Simulation summary

| compound | case | method | remark | result |
|---|---|---|---|---|
| Zr(CH3O)(MeCp)(CH3) adsorbed on Si-terminated ZrSi2(021) (axes c < a < b) | - | rev-vdW-DF2 | - | net Bader charge on the adsorbate 0.10 e; work function change on adsorption (one adsorbate per 1.53 nm²) -0.74 eV; highest harmonic wavenumber of the adsorbate 3147 cm-1 |
| adsorbed MoO2Br2 on Mo(321) with preadsorbed Al at 5.4 atoms/nm² | slab area 1.11 × 10⁻¹⁴ cm² per cell | rev-vdW-DF2 | it may split as it lands | net Bader charge on the adsorbate -3.16 e; work function change on adsorption -0.03 eV; highest harmonic wavenumber of the adsorbate 542 cm-1 |
| SiHCl2 on the Ni/Si-terminated NiSi(010) surface (b < a < c setting) | - | rev-vdW-DF2 | some starts fell apart, so it may be short-lived | net Bader charge on the adsorbate -0.57 e; work function change on adsorption (one adsorbate per 1.16 nm²) 0.19 eV; highest harmonic wavenumber of the adsorbate 2139 cm-1 |
| NH3 adsorbed on Ir(111) precovered with 6.8 CN per nm² | 1.03 nm² cell | rev-vdW-DF2 | the search may have missed a lower arrangement of the layer | net Bader charge on the adsorbate 0.32 e; work function change on adsorption -0.20 eV; highest harmonic wavenumber of the adsorbate 3327 cm-1 |
| ZrI2* on Al-terminated D0₂₃ (tI16) ZrAl3(110) | - | rev-vdW-DF2 | - | net Bader charge on the adsorbate -0.02 e; work function change on adsorption (one adsorbate per 1.47 nm²) 0.22 eV; highest harmonic wavenumber of the adsorbate 205 cm-1 |
| ZnEt2 adsorbed on hydroxylated α-Al2O3(0001), with 5.1 terminal OH and 5.1 bridging OH per nm² | molecular adsorption, coverage 0.73 nm⁻² | r2SCAN+rVV10 | - | net Bader charge on the adsorbate -0.02 e; vacuum level shift on adsorption -0.12 eV |
| Ru(EtCp)2 adsorbed on amorphous HfO2 with 6.7 F per nm² | molecular adsorption, coverage 0.84 nm⁻² | r2SCAN+rVV10 | one small patch, and a learned potential made the glass; the surface is metastable, as it has a lower form | net Bader charge on the adsorbate 0.07 e; vacuum level shift on adsorption -0.71 eV |
| HBr adsorbed on graphite(0001) | coverage 0.77 per nm², intact | r2SCAN+rVV10 | - | net Bader charge on the adsorbate -0.02 e; work function change on adsorption 0.28 eV |
| ZnI/Cu(111) | - | rev-vdW-DF2 | an adsorbate has partly split; some starts fell apart, so it may be short-lived | net Bader charge on the adsorbate -0.07 e; work function change on adsorption (one adsorbate per 0.9 nm²) -0.37 eV; highest harmonic wavenumber of the adsorbate 141 cm-1 |
| Ni(CH2CHCH2)2 at Ni-terminated Ni2Si(100) (δ phase, b < a < c axis convention) precovered by 4.8 I per nm² | slab area 1.05 × 10⁻¹⁴ cm² per cell | rev-vdW-DF2 | close to its periodic image, so may depend on the cell's size | net Bader charge on the adsorbate -0.03 e; work function change on adsorption -0.44 eV; highest harmonic wavenumber of the adsorbate 3134 cm-1 |
| CH2NCH on η2-CuAl(001), Al/Cu termination, axes chosen so that b < c < a | - | rev-vdW-DF2 | - | net Bader charge on the adsorbate -1.67 e; work function change on adsorption (one adsorbate per 1.23 nm²) 0.01 eV; highest harmonic wavenumber of the adsorbate 3003 cm-1 |
| PF2/Rh(100) | - | rev-vdW-DF2 | - | net Bader charge on the adsorbate -0.10 e; work function change on adsorption (one adsorbate per 1.16 nm²) 0.35 eV; highest harmonic wavenumber of the adsorbate 720 cm-1 |